| Formula | Symmetry | Theory | Result |
|---|---|---|---|
| beta-PrZnPO | R-3m | DFT (r2SCAN) | B/G 1.85; longitudinal wave velocity 5.52 km/s; sound velocity vT (shear mode) 3.10 km/s; Debye sound velocity vD 3.45 km/s; ΘD 390 K; minimum lattice contribution to the thermal conductivity 0.94 W m-1 K-1 |
| MnZr₂N₃ | #71 | r2SCAN+SOC | magnetocrystalline anisotropy K 0.41 MJ/m³; MAE 0.17 meV per magnetic atom |
| CrMn2Ni9 | P4/mmm | DFT (r2SCAN) | nearest-neighbour Cr–Ni distance 2.49 Å; nearest-neighbour spacing d(Ni–Ni) 2.49 Å; nearest-neighbour Mn–Ni distance 2.50 Å |
| LiYb2Cl5 | C2/c | DFT (r2SCAN) | me* at 12° from the ab-plane normal 0.37 mₑ; b-axis electron effective mass 0.39 mₑ; electron effective mass me* at 12° from a 0.41 mₑ |